We ran LDA on rhombohedral RbTiO2 in R-3m, rhombohedral and found that its volumetric mass density is 5.48 g/cm3, its formation energy ΔEcp relative to the most competing phases is 165 meV per atom and its N(EF) is 0.67 per eV per atom.

When cubic AcMgNi4 in F-43m, cubic is calculated with r²SCAN, the mean atomic volume is 15.5 A^3/atom.

When SrIn2O4 in Pnma is calculated with r²SCAN, the shear modulus is 72 GPa and the Young modulus is 185 GPa.

We ran DD-RSH-CAM with spin-orbit coupling on Mg5Zn14AlO(OH)20F19 in P1 and found that its calculated band gap is 7.38 eV.

When tetragonal Ca2TiO4 in I4/mmm, tetragonal is calculated with r2SCAN+rVV10, the calculated band gap is 2.35 eV.

When tetragonal YScSb in P4/nmm, tetragonal is calculated with r2SCAN+rVV10, the bulk modulus B0 is 76 GPa.

We ran GGA-PBEsol on monoclinic YZr2O5Cl in P21/c, monoclinic and found that its bulk modulus B0 is 74 GPa.

When tetragonal Ac2Al9 in I4/mmm, tetragonal is calculated with r²SCAN, the mean atomic volume is 21.8 A^3/atom.

When triclinic LiRh2Au2In7 in P-1, triclinic is calculated with r²SCAN, the magnetic moment is 0.00 μ_B/atom.

When the (201) surface of tetragonal MnCr2O6 in P42/mnm, tetragonal is calculated with r²SCAN, the WF is 6.54 eV.

When monoclinic Ca5Pb6Bi4Te18 in C2/m, monoclinic is calculated with r2SCAN+rVV10, the mean atomic volume is 34.1 A^3/atom.

When tetragonal FeCo5Ga4 in P4/mmm, tetragonal is calculated with r²SCAN, the magnetic moment is 0.50 μ_B/atom.